First-principles data

With r²SCAN, we obtain for LiGaGe [P63mc] a real part of the dielectric constant at a wavelength of 633 nm of 31 and an Im(ε) at 633 nm of 13.
Calculations on Zn3BeTe4 [P-43m] with r2SCAN+rVV10 yield an E_above_hull of 12 meV atom⁻¹, a cohesive energy of the solid of 2.87 eV atom⁻¹, a ρ of 5.58 g cm⁻³ and a heat of formation with spin-orbit effects included of -0.494 eV atom⁻¹.
Calculations on SrCe2ZnN4 [Cmcm] with r²SCAN yield an E_above_hull of 0.0 meV atom⁻¹, a cohesive energy of the solid of 5.04 eV atom⁻¹ and a ρ of 6.52 g cm⁻³.
With r2SCAN+rVV10, we obtain for NaLiSr2Br6 [R3] a m_e* of 0.36 m₀.
Calculations on RaEuFe2O5 [I4/mmm] with r2SCAN+U yield a V/N of 13.5 Å^3/atom.
With r2SCAN+U, we obtain for AgNiF4 [P21/c] a m_e* of 4.10 m₀.
Calculations on SnNbMoO6 [P42nm] with r2SCAN+U yield an absolute local spin moment on Mo including SOC of 1.74 μ_B.
Calculations on AgZn7Al12 [R-3] with r²SCAN yield a number of electrons in occupied 4d states per Ag atom of 9.8, a barycentre of the filled part of the Ag 4d band referenced to the Fermi energy of -5.69 eV, a number of electrons in occupied 3d states per Zn atom of 9.9, a barycentre of the filled part of the Zn 3d band referenced to the Fermi energy of -8.04 eV, a number of electrons in occupied 3p states per Al atom of 2.4 and a barycentre of the filled part of the Al 3p band referenced to the Fermi energy of -4.37 eV.
With r²SCAN, we obtain for Y3Co2 [Pnnm] a mean net atomic charge of Y from Bader analysis of 1.19 e and a mean net atomic charge of Co from Bader analysis of -1.79 e.
With r2SCAN+U, we obtain for Fe2GaO4 [C2/c] a C46 of -3.2 GPa.
With r²SCAN, we obtain for YFe11Si [C2/m] a number of electrons in occupied 4d states per Y atom of 2.3, a barycentre of the filled part of the Y 4d band referenced to the Fermi energy of -2.40 eV, a number of electrons in occupied 3d states per Fe atom of 6.8, a barycentre of the filled part of the Fe 3d band referenced to the Fermi energy of -2.48 eV, a number of electrons in occupied 3p states per Si atom of 3.3 and a barycentre of the filled part of the Si 3p band referenced to the Fermi energy of -4.24 eV.
Calculations on Sr2PtAl3 [P63/mmc] with r²SCAN yield an avg. Bader vol. (Sr) of 18.9 Å^3, an avg. Bader vol. (Pt) of 37.2 Å^3 and an avg. Bader vol. (Al) of 19.2 Å^3.
Calculations on Li4CuH5 [R-3m] with r²SCAN yield an E_f of -0.31 eV atom⁻¹.
With r²SCAN, we obtain for gamma-lithium beryllium silicate a compression modulus of 115 GPa.
With r²SCAN, we obtain for Pd6CuIn3 [P21/m] a mean net atomic charge of Pd from Bader analysis of -0.39 e, a mean net atomic charge of Cu from Bader analysis of 0.18 e and a mean net atomic charge of In from Bader analysis of 0.73 e.
With r²SCAN, we obtain for HfTaMo4 [Cmmm] a V/N of 16.7 Å^3/atom.